Simulation summary

Calculations on Hf3TiRh2 (P4/mmm) with rev-vdW-DF2 yield a ΔE_f of -0.59 eV/atom.
With LDA+U, we obtain for Mg2CdZnTe4 (P-4m2) (+2% biaxial strain in the (110) plane) a static k value of 9.7.